Simulation summary

Crystal & Symmetry & observed & Functional & Remark & Net magnetic moment [μB per atom] \\
\hline
U3N5 & C2/c & - & r2SCAN & - & 0.38 \\
IrOF4 & P-3c1 & - & r2SCAN & the magnetic order is undecided & 0.00 \\
Zn2NiSr3Sb4 & Cm & - & r2SCAN & - & 0.00 \\
PdNi3Cr3 & Cmmm & - & r2SCAN & - & 0.14 \\
MnNiO3 & R3c & MnNiO3 (ilmenite, R-3): saturation moment per atom = 0.14 μB (approximate, per formula unit) & r2SCAN+U & - & 0.20 \\
PtTh3H4O4 & P4/mmm & - & r2SCAN & the magnetic order is undecided & 0.07 \\
Be4P2S & I-4m2 & - & r2SCAN & - & 0.00 \\
PdYAs & Pnma & - & r2SCAN+rVV10 & - & 0.00 \\
CoSiTe4 & Cmcm & - & r2SCAN+rVV10 & the magnetic order is undecided & 0.04 \\
Mn2Al5 & P63/mmc & - & r2SCAN & - & 0.00 \\
W3N5 & Cmcm & - & r2SCAN & - & 0.00 \\
Sc4Ge2As9 & P-3m1 & - & r2SCAN+rVV10 & - & 0.00 \\